Computed values

| formula | symmetry | system | method | calculated bandgap [eV] | experiment |
|---|---|---|---|---|---|
| MgHF | #31 | - | DD-r²SCANH | 8.01 | - |
| AgAl3P2Se2 | #115 | - | WC | 1.26 | - |
| Nb2V2Cr6CoNi | #10 | - | r²SCAN+rVV10 | 0.00 | - |
| Al2Se3 | Pna21 | +0.8% uniaxial strain along [100] | GW (G₀W₀@r²SCAN) | 2.07 | unstrained Al2Se3 (α): band gap = 3.1 eV |
| NiAgIn4 | #123 | - | LDA | 0.00 | - |
| MgCdZn4O6 | #143 | (0001) plane strained biaxially by +3% | HSEsol | 2.43 | - |
| Ti5Al2C3 MAX phase | - | under biaxial strain of +2% in the (11-20) plane, other dimensions fixed | r²SCAN+rVV10 | 0.00 | - |
| silane (SiH4) | #15 | - | DD-r²SCANH | 9.86 | - |
| BaMg2LaFe | P4/mmm | - | PBEsol+SOC | 0.00 | - |
| IrPd7 | #225 | - | HSE06 | 0.00 | - |
| Rb2NaNF6 | #225 | - | GW (G₀W₀@PBE) | 5.62 | - |
| CrCo2Ni9 | #123 | - | HISS | 0.00 | - |